Simulation summary

* RbYAl8 (space group C2/m), +1.5% isotropic strain within the (010) plane: optB88-vdW electronic DOS in a window of about ±0.2 eV centered on the Fermi energy 0.274 states/eV per atom
* CuGaSe2 (space group P4/mmm), uniaxially strained by -3% along [001]: PBE electronic DOS in a window of about ±0.2 eV centered on the Fermi energy 0.392 states/eV per atom, average v_F 7.447 10⁵ m/s
* Au5Sn (space group R32), -0.75% biaxial strain in the (0001) plane: PBE electronic DOS in a window of about ±0.2 eV centered on the Fermi energy 0.267 states/eV per atom, energy relative to the unstrained structure 1.032 meV/atom, average in-plane stress (tensile positive) -1.228 GPa
* hexagonal GeSb2Te4 (space group R-3m): rVV10 (remark: doubtful) electronic DOS in a window of about ±0.2 eV centered on the Fermi energy 0.270 states/eV per atom
* CrMoC (space group P3m1): WC electronic DOS in a window of about ±0.2 eV centered on the Fermi energy 0.663 states/eV per atom, average v_F 4.218 10⁵ m/s
* Ca2Mg3Si (space group R-3m): revPBE electronic DOS in a window of about ±0.2 eV centered on the Fermi energy 0.667 states/eV per atom
* cubic ReO3 (space group Pm-3m): revPBE (remark: doubtful) electronic DOS in a window of about ±0.2 eV centered on the Fermi energy 0.223 states/eV per atom
* HfZr2Ni3Al3 (space group Amm2), +3% isotropic strain within the (001) plane: PBE electronic DOS in a window of about ±0.2 eV centered on the Fermi energy 0.543 states/eV per atom, energy relative to the unstrained structure 17.99 meV/atom, average in-plane stress (tensile positive) 5.957 GPa